r2SCAN+rVV10 gives an IrAl/Hf0.5Zr0.5O2/IrAl capacitor (polar Pca2_1 (001) film, (110) electrodes, short-circuited) (8 cation planes thick, ordered alloy, CsCl-type IrAl strained to fit the film, abrupt single-domain model, polarization counted from cubic fluorite, polarized from bottom to top, with one O moved from the film's outermost layer into the electrode at the top interface, one per 79 Å², neutral cell) (remark: not checked against measurements; an electrode reconstructed; the defect may be spread over several sites) a relaxed nearest-neighbour distance from the displaced O to Al of 1.79 Å.